Simulation summary

Q: What does DFT-LDA give for rhombohedral La2GeBr2 [R-3m]?
A: The elastic stiffness coefficient c33 is 32.66 GPa, the elastic stiffness coefficient c44 is 10.79 GPa and the Poisson's ratio (Voigt–Reuss–Hill average) is 0.270.

Task: estimate the DFT (PBEsol) result for tetragonal ordered Ge2.5Si0.5N4 [I-4].
Answer: elastic stiffness coefficient c33 289.5 GPa, elastic stiffness coefficient c44 158.3 GPa, Poisson's ratio (Voigt–Reuss–Hill average) 0.277, Vickers hardness (empirical model) 16.23 GPa, vL (polycrystal) 8.002 km/s and polycrystalline transverse sound velocity 4.447 km/s